{"compound": "fluorinated ZnO(10-10) surface of wurtzite, 11.9 F per nm²", "system": "surface Zn atom (bonded to O and 2 F, and to 2 F of the adsorbate; 2.6 Å below the adsorbate-free surface's top heavy atom) beside intact adsorbed MoF6, surface coverage 0.75 nm⁻²", "method": "r2SCAN ΔSCF on r2SCAN+rVV10 geometries", "remark": "its lab check passed, but had no case like this; the surface is metastable, as it has a lower form; partly dissociated, with a bond stretched by over 18%; at best metastable, as a reacted form is lower; a bond of the surface opens", "Zn 2p3/2 binding energy shift relative to the substrate peak [eV]": 1.21, "ΔBE_initial(Zn 2p3/2) vs. substrate peak [eV]": 0.47, "screening component of the substrate-referenced zinc 2p3/2 binding-energy shift [eV]": 0.74}
{"compound": "clean C54-TiSi2(001)", "system": "Zn atom (bonded to 2 C, and to 2 Si and 2 Ti of the surface) of intact adsorbed ZnMe2, surface coverage 0.64 nm⁻²", "method": "r2SCAN ΔSCF on r2SCAN+rVV10 geometries", "remark": "not checked against measurements; the thin slab distorts; the surface is metastable, as it has a lower form", "core-level Zn 2p3/2 binding-energy shift (relative to Zn bonded to 2 C in gaseous ZnMe2, after adding the adsorbate-free surface's work function) [eV]": -3.38, "initial-state part of the Zn 2p3/2 shift (relative to Zn bonded to 2 C in gaseous ZnMe2, after adding the adsorbate-free surface's work function) [eV]": 0.29, "final-state (screening) part of the Zn 2p3/2 shift (relative to Zn bonded to 2 C in gaseous ZnMe2, after adding the adsorbate-free surface's work function) [eV]": -3.67}